Calculated properties

* ordered Cd0.375Zn0.625S in P3m1, no. 156, +3% uniaxial strain along [1-100]: HSEsol theoretical minimum direct band gap 2.175 eV
* AgCr3F10 in P63mc, no. 186: PBE+U V/N 15.7 Å3/atom
* Cd5S3SeTe in Imm2: PBE conduction-band effective mass 0.07 mₑ
* Ti3NbCo12 in Cmmm, no. 65, -2.25% biaxial strain in the (010) plane, other dimensions held: PET-OMat-S (machine-learned potential) strain energy per atom 17.61 meV/atom, ⟨σ∥⟩ (tension positive) -11.74 GPa
* Cd2Ge2N3Br3 in R3, on the lattice of Cd2Ge2N3Cl3: HSE06 theoretical energy gap 1.12 eV
* cubic perovskite yttrium orthoaluminate: PBE harmonic average of the effective mass of holes over crystal directions 0.752 mₑ, shear modulus (VRH average) 137.7 GPa, Hill Young's modulus EH 336.4 GPa, elastic stiffness constant C11 368.7 GPa, elastic stiffness constant C12 117.8 GPa
* ordered Sc0.5In0.5N in R-3m, no. 166, +2% biaxial strain in the (0001) plane: PBEsol (remark: without LO-TO splitting) ω_max(Γ) 556 cm^-1
* ordered Ge1.5Sn1.5N4 in P-6, no. 174: PBEsol (remark: doubtful) harmonic average of the effective mass of holes over crystal directions 1.782 mₑ
* zinc silicate (Zn2SiO4) in Pbam, no. 55: HSE06@PBE theoretical energy gap 4.24 eV; vs expt.: Zn2SiO4 (willemite, R-3): band gap = 5.4 eV
* Ge3Si2C3 in Pm, no. 6, +0.8% biaxial strain in the (100) plane: GFN1-xTB (tight binding) density of states N(E) averaged over approximately EF ± 0.2 eV 0.046 states/eV per atom, strain energy per atom 1.117 meV/atom, ⟨σ∥⟩ (tension positive) 1.541 GPa
* Ga3P2As in Cm, no. 8, Cm order: PBEsol formation enthalpy -0.37 eV atom⁻¹
* MoSeTe in Pm, no. 6: rev-vdW-DF2 V/N 23.0 Å3/atom
* HfTi2NbN4 in P2/m, no. 10: PW91 density of states N(E) averaged over approximately EF ± 0.2 eV 0.435 states/eV per atom
* ordered Zr0.75Ti0.25Fe2 in R3m, no. 160: PBE formation enthalpy -0.29 eV atom⁻¹
* ordered MnSe0.5Te0.5, two-dimensional crystal: HSEsol theoretical energy gap 0.00 eV
* Mg2LaTaO6 in R-3, +2% biaxial strain in the (0001) plane, other dimensions held: PBEsol (remark: doubtful) harmonic average of the effective mass of holes over crystal directions 1.415 mₑ
* delafossite AgTaN2 in R-3m, +2% biaxial strain in the (0001) plane: r2SCAN ε⊥ (normal to the (0001) plane) -0.926 %
* ScGa2Al3N6 in Cm, no. 8: PBE D_calc 4.156 g/cm3, mean NN distance 1.932 Å, lattice parameter a 11.69 Å, b-axis lattice constant 3.219 Å, lattice parameter c 7.640 Å, ∠(a, c) of the conventional cell 103.8 degrees
* Ta5VC4 in P-3m1, no. 164: PET-OMat-S (machine-learned potential) formation enthalpy -0.37 eV atom⁻¹
* ZrHfO4 in P21/c, -2.25% uniaxial strain along [001], other dimensions held: PBE0@PBE theoretical energy gap 6.49 eV
* Ru3PtRh2 in P3m1, -3% biaxial strain in the (0001) plane: LDA lattice parameter a 2.608 Å, lattice parameter c 13.21 Å, D_calc 15.02 g/cm3, mean NN distance 2.594 Å, shortest center-to-vertex distance in the Ru coordination polyhedron 2.566 Å, first-shell Ru bond distance (max.) 2.749 Å
* B3N2Sb in P31m: mBJ conduction-band effective mass 0.38 mₑ
* TaMoS2Se2 in P-6m2, no. 187, +1.2% biaxial strain in the (0001) plane: PBE+D3(BJ) lattice parameter a 3.329 Å, lattice parameter c 12.27 Å, D_calc 7.037 g/cm3, mean NN distance 2.504 Å, shortest center-to-vertex distance in the Mo coordination polyhedron 2.535 Å, first-shell Mo bond distance (max.) 2.535 Å
* NbSe2, sheet, +1% uniaxial strain along a shortest lattice vector: WC density of states N(E) averaged over approximately EF ± 0.2 eV 0.698 states/eV per atom
* boron arsenide (BAs) in P63/mmc, no. 194: rev-vdW-DF2 (remark: doubtful) lattice parameter c 7.430 Å
* BaPbZr2O6 in Pmm2, no. 25, -3% biaxial strain in the (001) plane: LDA conduction-band effective mass 0.65 mₑ
* GeSi6 in R3m, no. 160, -1% biaxial strain in the (0001) plane: Tersoff (force field) V/N 20.1 Å3/atom
* SnSiO4 in R-3m, at 4 GPa: PBEsol (remark: doubtful) harmonic average of the effective mass of holes over crystal directions 3.675 mₑ
* ordered In0.75Al0.25N in Pm, no. 6: r2SCAN+D4 harmonic average of the effective mass of holes over crystal directions 0.276 mₑ
* nickel disilicide (NiSi2) in Fm-3m, no. 225, -3% uniaxial strain along [110]: GFN1-xTB (tight binding) min. optical phonon freq. at Γ (imag. as negative) 128.4 cm^-1
* Na4NCl in P-6m2: rev-vdW-DF2 formation enthalpy -0.34 eV atom⁻¹
* PtSSe, two-dimensional crystal: LDA (remark: doubtful) conduction band minimum below the vacuum level 5.02 eV